Calculated properties

We ran MS2 on GeSiCSn [P3m1] (at 5 gigapascals) and found that its density of states within about 0.2 eV of the Fermi level is 0.030 states/eV per atom. When Sc3Ag2 [P-3m1] is calculated with GGA-PBEsol, the density of states within about 0.2 eV of the Fermi level is 1.293 states/eV per atom, the shear modulus (Hill average) is 27.57 GPa, the Young's modulus (Hill average) is 73.64 GPa, the elastic constant C11 is 106.0 GPa, the elastic constant C12 is 61.78 GPa and the elastic constant C13 is 52.23 GPa. When MoW2TaP4 [Amm2] is calculated with GGA-PBEsol, the density of states within about 0.2 eV of the Fermi level is 0.377 states/eV per atom, the shear modulus (Hill average) is 144.5 GPa, the Young's modulus (Hill average) is 361.6 GPa, the Poisson's ratio (Hill average) is 0.251, the longitudinal speed of sound in a polycrystal is 6.288 km/s and the transverse speed of sound in a polycrystal is 3.625 km/s. When ZnAlBO4 [I-4] is calculated with r²SCAN, the lattice constant a is 4.498 Å, the lattice constant c is 6.993 Å, the density is 3.925 g/cm³, the mean distance to the nearest neighbour is 1.589 Å, the shortest distance from B to its first shell of neighbours is 1.474 Å and the longest distance from B to its first shell of neighbours is 1.474 Å. When AuSbS [Pmn21] is calculated with PBEsol+SOC, the density of states within about 0.2 eV of the Fermi level is 0.225 states/eV per atom. When Al3BP2As2 [Pmm2] is calculated with DFT-LDA, the longitudinal speed of sound in a polycrystal is 6.982 km/s, the transverse speed of sound in a polycrystal is 3.928 km/s and the elastic Debye temperature is 489.3 K. When Al2ZrZn3Ir6 [Immm] is calculated with r²SCAN, the lowest optical phonon at the zone centre (negative if imaginary) is 86.81 cm⁻¹. We ran PET-MAD-S 1.6 (machine-learned potential) on CaAgRbH4 [I4mm] (remark: without LO-TO splitting) and found that its highest zone-center phonon frequency is 1498 cm⁻¹. We ran HSE on W5Ta2 [R-3m] and found that its calculated band gap is 0.00 eV. We ran PBEsol+DMFT on In2Ag3PdZr2 [P-4m2] and found that its calculated band gap is 0.00 eV. When Ga2Co [P4/mmm] ((110) biaxial strain, ε = +2%) is calculated with GGA-PBEsol, the volume is 14.8 Å³ per atom. We ran TPSSh on TiCrNaS4 [Cm] (at 2.5 gigapascals) and found that its net magnetic moment is 0.43 μB per atom.